Calculated properties

According to MACE-MPA-0+D3(BJ) (machine-learned potential), ordered Mg0.5Zn0.5Se [#160] has a C44 of 16.95 GPa. According to LDA, a two-dimensional crystal of Bi2Te2Se [#166] (3 monolayers) has an IP of 5.2 eV. At the PBE level, a (110) film of VB (about 8 Å thick) shows an electronic density of states near the Fermi level (within about 0.2 eV) of 0.762 states/eV per atom. At the vdW-DF-cx level, neutral V_As (8-fold site) in ZrAs2 [#62] (simulation box of 24 atoms) shows an electronic density of states near the Fermi level (within about 0.4 eV) of 0.247 states/eV per atom. According to PBEsol, Ta3Nb2C5 [C2/m] has a ΔE_f of -0.7 eV atom⁻¹. According to MACE-MPA-0+D3(BJ) (machine-learned potential), ordered In0.5Ga0.5Se0.75Te0.25 [#156] has a bulk modulus of 29 GPa. According to PBEsol, Au_Mg in Ag5Mg2 [#71] (10% Au-doped) has an a of 2.976 Å, a unit cell dimension b of 3.982 Å, a c-axis lattice parameter of 20.40 Å, a mean distance between the dopant and its 12 nearest neighbours of 2.901 Å and a relative change in volume per atom of -0.840 %. At the PBEsol level, the MoTaV2C4 (010) surface [#12] (4.5 Å slab) shows an electronic density of states near the Fermi level (within about 0.2 eV) of 0.694 states/eV per atom. According to PBEsol, the (010) surface of cerussite (PbCO3) [Pnma] (7.7 Å film) has an IP of 6.9 eV. According to revPBE, Pb_Ti (site 2 of 2) in HfTi2CN2 [#44] (1/10 substitution) (remark: doubtful: it includes the strain energy of another functional's geometry) has a substitution energy of 7.8 eV. At the PBE0 level, Pb substituting for Al (next to 4 As) in Al4PAs3 [Pmm2] (6.25% Pb) (remark: doubtful: the k-mesh, or the interpolation on it, may be too coarse) shows a theoretical largest energy gap near the Fermi level of 1.400 eV, a theoretical HOMO-LUMO gap of 0.000 eV, a total magnetic moment per cell of 0.251 Bohr magnetons and a maximum local spin moment of 0.028 Bohr magnetons. According to SevenNet-l3i5 (machine-learned potential), MnHf2As2 [#8] has a bulk modulus of 86 GPa.